Calculated properties

monoclinic HfO2 [P21/c], C on O's site next to Sc on Hf's site, in its lowest form at each charge
functional: DD-r²SCAN
remark: the spin is unsure; the supercell may bias an open shell's anisotropy; not checked against measurements
min eig(Pij), elastic dipole tensor, q = +1, EF − E_VBM = 0 (positive for expansion): -4.1 eV
intermediate principal value of the elastic dipole tensor (positive = expansive) for charge state +1, Fermi level at the VBM: -1.1 eV
largest principal value of the elastic dipole tensor in charge state +1 with the Fermi level at the VBM (positive for lattice expansion): 2.5 eV

diamond cubic Si [Fd-3m], Sb on Si's site next to Te on Si's site, in its lowest form at each charge
functional: DD-r²SCAN
lowest principal elastic dipole moment at charge 0 (positive sign: defect expands the lattice): 12.3 eV
intermediate eigenvalue of the elastic dipole tensor in charge state 0 (positive for lattice expansion): 12.3 eV
largest principal value of the elastic dipole tensor in charge state 0 (positive for lattice expansion): 16.8 eV